Simulation summary

Within r2SCAN meta-GGA, calcium lithium phosphide (CaLi4P2) [R-3m, #166] is found to have a volume of 16.5 Å³/atom. Within rev-vdW-DF2, PBr2 [P-1, #2] is found to have a volume of 30.7 Å³/atom. sodium barium arsenide (NaBaAs) [P-62m, #189] was studied in HSE06 hybrid DFT, where its volume equals 30.2 Å³/atom. Within HSE06 hybrid DFT, MgCd3Se4 [C2/m] is found to have a volume of 22.4 Å³/atom. Within r2SCAN meta-GGA, Si2CGe [Cm] (-0.75% biaxial strain in the (001) plane) is found to have a volume of 15.0 Å³/atom. In3GaAl3P7 [R3m] was studied in HSE06 hybrid DFT, where its volume equals 22.6 Å³/atom. 1T-HfSe2 [P-3m1] (-1.5% uniaxial strain along [0001]) was studied in DFT-LDA, where its volume equals 22.9 Å³/atom. Ag2CdZn3Ga2S8 [P1, #1] (at 4 GPa) was studied in HSE06 hybrid DFT, where its volume equals 20.4 Å³/atom.